When triclinic C<sub>6</sub>H<sub>8</sub>CaN<sub>2</sub>O<sub>8</sub>S<sub>2</sub> in No. 2 is calculated with r²SCAN, the E<sub>g</sub> (r2SCAN, no SOC) is 2.85 eV. When tetragonal PtZnGa intermetallic in No. 131 is calculated with r²SCAN, the Re ε<sub>r</sub> at 633 nm wavelength is -18 and the optical dielectric constant (imaginary part, 633 nm) is 12.